Q: What does r2SCAN give for Cs₂MnTe₂ (C2/c)?
A: The cell parameter a is 10.75 angstrom, the lattice parameter b is 15.41 angstrom and the cell length c is 7.162 angstrom.